Computed values

Q: What does r²SCAN give for zirconium titanium telluride (ZrTiTe$_6$) [P$\bar{1}$] (remark: doubtful: it includes the strain energy of another functional's geometry)?
A: The energy of mixing ΔE$_{mix}$ (reference states: ZrTe$_3$ and TiTe$_3$, both in space group P21/m) is 9.020 meV/atom.